With DFT (PBEsol), we obtain for the (010) surface plane of In4GaAs3Sb2 [#8] (4.4 Å film) an ionization energy of 5.0 eV.

Calculations on the (110) surface plane of Hg2SeTe [#122] (4.5 Å film) with r2SCAN meta-GGA yield an ionization energy of 5.4 eV.

Calculations on the (110) surface plane of MgZnS2 (magnesium zinc sulfide) [#31] (10.1 Å film) with WC yield an ionization energy of 6.1 eV.

With BLYP, we obtain for the (001) surface plane of NaHF2 [#58] (5.2 Å film) an ionization energy of 7.7 eV.

Calculations on the (001) surface plane of Bi3GaO6 (bismuth gallium oxide) [#14] (4.1 Å film) with r2SCAN meta-GGA (remark: doubtful: the cell's symmetry or starting geometry may have kept it from a lower structure) yield an ionization energy of 4.9 eV.

Calculations on a 2D form of Ga2TeS [#12] (2 layers) with PBEsol+D3(BJ) yield an ionization energy of 5.3 eV.

With rVV10, we obtain for a 2D form of TeAsCl [#186] (2 layers) (remark: doubtful) an ionization energy of 7.3 eV.

Calculations on a sheet of Pd2S3 [Pmmn] (2 layers) with MS-B86bl yield an ionization energy of 4.8 eV.